Computed values

formula  space group  system  method  remark  result
Si–N bond-breaking reaction between HF2⁻ and a cluster mimicking silicon nitride (Si(NHSiH3)2(NH2)-NH2) under aqueous conditions  -  3 extra explicit H2O, [etchant] = 1 M, associative pathway  DLPNO-CCSD(T)/CBS//B3LYP-D4 plus ωB97M-V/SMD solvation  this method missed its lab check; ωB97M-V's Si-N barriers are far below those from measured etch rates  Gibbs energy barrier at 25 °C (largest rise from the reactants or any minimum reached first) 40.2 kJ/mol; log10 of the Eyring rate per bond in s⁻¹ (25 °C, 1 mol/L of etchant) 5.7
a-In–Ga–Zn–O with cation ratio In:Ga:Zn = 5:1:6  -  O atom (bonded to 1 In and 3 Zn; 3.07 Å from the defect) at an O vacancy (charge 0; the missing O was bonded to 1 In, 1 Ga and 2 Zn; nearest metals Ga at 1.5 Å, In at 2.0 Å, Zn at 2.1 Å, Zn at 2.8 Å and Zn at 2.9 Å)  DFT-r2SCAN  not checked against measurements; a learned potential made the glass; with the core hole its sign may differ  initial-state O 1s binding-energy shift (relative to its element's mean in the defect-free film) -0.18 eV; initial-state O 1s binding-energy shift (relative to the same atom without the defect) -0.15 eV
interstitial O near the interface of SiO2 on Si(001) under 1.5% biaxial compression  -  within amorphous SiO2, 6.0 Å off interface 1, attached to 2 Si in charge state q = 0, to 2 Si in charge state q = -2  DFT-r2SCAN  one site in one model; shallow levels aren't counted; probably a metastable form; the defect moves or rebonds away from this site; its depth differs with its charge  stable charge across the gap of Si -2 e
metallic rhodium  Fm-3m  free-standing 0.67 nm thick (110) film, slab of 5 atomic layers, ordered O adlayer (9.8 atoms/nm²) on the top surface, 300 K, transport along [1-10], projected onto atomic spheres  DFT-r2SCAN  magnetic here, unlike the bulk, perhaps spuriously; functionals differ widely on its moments  share of the ballistic conductance (on the adsorbed O) 2.5 %; share of the ballistic conductance (layer 1 from the top) 18.5 %; share of the ballistic conductance (layer 2 from the top) 17.5 %; share of the ballistic conductance (layer 3 from the top) 17.2 %; share of the ballistic conductance (layer 4 from the top) 22.2 %; share of the ballistic conductance (layer 5 from the top) 22.1 %